1. one He atom on free-standing monolayer h-BN with a triangular nine-atom hole (six B and three N) whose 9 rim atoms each carry one H: RPBE-D3(0) on r2SCAN+rVV10 geometries (remark: r2SCAN+rVV10 missed its lab check on the few such cases measured) E<sub>ads</sub> (physisorption, negative = bound) -0.033 eV
2. H-covered GaN(000-1), reaction GaCl(g) → GaCl* (adsorption of a growth species), H on three top atoms in four, 1.05 nm² cell: ωB97M-V//r2SCAN+rVV10 (remark: not checked against measurements) reaction energy for adsorption (negative if exothermic) -1.50 eV
3. AlMe3 adsorbed on β-Si3N4(0001) with 6.0 Si-H and 6.0 NH per nm², coverage 0.67 per nm², intact: rev-vdW-DF2//r2SCAN+rVV10 (remark: not checked against measurements) adsorption energy referenced to half a gas-phase Al2Me6 dimer -0.43 eV
4. atomic H on the stepped Mo(321) surface, 1.8 H atoms/nm², most stable site: r2SCAN+rVV10 on rescaled rev-vdW-DF2 geometries (remark: the same calculation in rev-vdW-DF2 missed its lab check on pure metals) ΔE<sub>ads</sub> for ½ H<sub>2</sub>(g) + * → H* (negative if exothermic) -0.88 eV
5. clean (111)B surface of GaAs with 2×2 reconstruction, reaction InCH3(g) → InCH3* (adsorption of a growth species), lateral cell area of 1.66 nm²: ωB97M-V//r2SCAN+rVV10 (remark: not checked against measurements; a bond of the slab itself opens) reaction energy for adsorption (negative if exothermic) -1.72 eV
6. H/GaP(001)-(2×2), reaction P2(g) → P2* (adsorption of a growth species), one H on each dimer, 1.18 nm² cell: HSE06-D3(BJ)//r2SCAN+rVV10 (remark: not checked against measurements) adsorption energy (negative if bound) -0.80 eV
7. AlCl3 adsorbed on aminated monoclinic HfO2 (001) with surface densities of 3.8 bridging NH2 and 3.8 bridging OH per nm², molecular adsorption, coverage 0.95 nm⁻²: RPBE-D3//r2SCAN+rVV10 (remark: not checked against measurements; the surface is metastable, as it has a lower form) energy of adsorption from half an isolated Al<sub>2</sub>Cl<sub>6</sub> molecule -1.62 eV
8. AlCl3 on clean tetragonal SrTiO3(001) with an outermost SrO layer, molecular adsorption, coverage 0.83 nm⁻²: HSE06-D3//r2SCAN+rVV10 (remark: not checked against measurements; the real surface's reconstruction is left out) energy of adsorption from half an isolated Al<sub>2</sub>Cl<sub>6</sub> molecule -4.10 eV